Simulation summary

low-density amorphous InGaZnO4 (5.53 g/cm³), O atom (bonded to 2 In and 2 Zn; 3.65 Å from the defect) at an O vacancy holding two H (charge 0; as two H on metals; the missing O was bonded to 3 In and 1 Ga; nearest metals Ga at 1.9 Å, In at 2.3 Å, In at 2.4 Å, In at 2.8 Å and In at 3.6 Å) by LAK on r²SCAN geometries (remark: such values missed their lab check; a learned potential made the glass; includes a lasting rearrangement of the glass) → nuclear quadrupole coupling constant C_Q of ¹⁷O -1.77 MHz